DFT results

Within r2SCAN+D3(BJ), a sheet of 1T-Ta2CS2 in P-3m1 (1 layer) is found to have a computed band gap of 0.0 eV. I substituting for Te in Pd2BiTe3 in P-3m1 (1 in 18) was studied in AM05 (remark: doubtful: it includes the strain energy of another functional's geometry), where its substitution energy equals 0.4 eV. Within vdW-DF2, Ir(Rh) in NbRhCu4 in F-43m (1 in every 4 substituted) is found to have a density of states within about 0.4 eV of the Fermi level of 0.378 states/eV per atom. Within DFT (r2SCAN), MoWNi8 in P2/m is found to have a volume of 12 Å³ per atom. the NbCo2Al3(110) surface in P4/mmm (8.0 Å thick layer) was studied in SevenNet-l3i5 (machine-learned potential), where its surface energy equals 1.8 J/m². Y3NbO7 in C2221 was studied in DFT (LDA), where its hole mass (harmonic mean over directions) equals 1.764 m_e. Within hybrid DFT (HSE06), Rb3TcO4 in I-42m is found to have a formation energy of -1.6 eV per atom. CsRb3Pd2H8 in P-4 was studied in hybrid DFT (HSE06) (remark: doubtful: it includes the strain energy of another functional's geometry), where its energy of mixing from Cs2PdH4 and Rb2PdH4 in the P42/mnm structure equals 2.579 meV/atom.